Simulation summary

We ran RPA@r2SCAN on AuCsPRb [P2_1/m, no. 11] and found that its enthalpy of formation is -0.52 eV/atom.